alpha-quartz silicon(IV) oxide, defect pair of interstitial H and Zr at the Si position (Hᵢ–Zr_Si), charge +1 by DFT-r2SCAN (remark: such values missed their lab check) => initial-state O 1s core-level binding energy shift relative to the pristine crystal for an atom 1.0 Å from the defect center 2.93 eV, initial-state O 1s core-level binding energy shift relative to the pristine crystal for an atom 2.1 Å from the defect center 0.88 eV, initial-state O 1s core-level binding energy shift relative to the pristine crystal for an atom 2.7 Å from the defect center 0.77 eV, initial-state ΔEB(O 1s), defective minus perfect crystal, for a single atom 3.0 Å from the defect centre (lower signed value of 2 site types there) 0.77 eV, initial-state chemical shift of the oxygen 1s binding energy, referenced to the perfect lattice, for the atom with the higher value of 2 distinct kinds lying 3.0 Å from the centre of the defect 1.25 eV, initial-state O 1s core-level binding energy shift relative to the pristine crystal for an atom 3.1 Å from the defect center 1.17 eV
m-hafnium(IV) oxide, interstitial Ir (Irᵢ), charge -1 by DFT-r2SCAN (remark: such values missed their lab check) => initial-state ΔEB(O 1s), defective minus perfect crystal, for a single atom 2.9 Å from the defect centre (highest signed value of 3 site types there) -0.15 eV, initial-state O 1s core-level binding energy shift relative to the pristine crystal for an atom 3.0 Å from the defect center -0.16 eV, initial-state O 1s core-level binding energy shift relative to the pristine crystal for an atom 3.1 Å from the defect center -0.14 eV